bare W(110) surface, reaction Ta(NMe2)5 → Ta(NMe2)4* + NMe2* (Ta(NMe2)5 = pentakis(dimethylamido)tantalum), 1.13 nm² of surface per supercell
functional: r2SCAN+rVV10
Bader charge of the reacting W atom at the transition state: 0.34 e
Bader charge of the reacting Ta atom at the transition state: 2.11 e
Bader charge of the reacting N atom at the transition state: -1.18 e

clean monoclinic WO₃(001) surface, etch step COF2(g) → COF (on 1 O) + F (on 1 W) (COF2 breaking its C-F bond), periodic surface cell, 1.08 nm² in area
functional: r2SCAN+rVV10
Bader charge of the reacting W atom at the transition state: 3.17 e
Bader charge of the reacting O atom at the transition state: -1.09 e
Bader charge of the reacting C atom at the transition state: 2.28 e
Bader charge of the reacting F atom at the transition state: -0.62 e